Formula  System  Method  Remark  Transition level ε(−/+) measured down from the CBM [eV]
substitutional fluorine impurity (F_O) in amorphous InGaZnO$_4$  O site, original bond lengths 1.91 Å (Zn) and 2.09, 2.18, 2.27 Å (In)  DD-PBE0  a learned potential made the glass; not checked against measurements; one site in one model  -0.04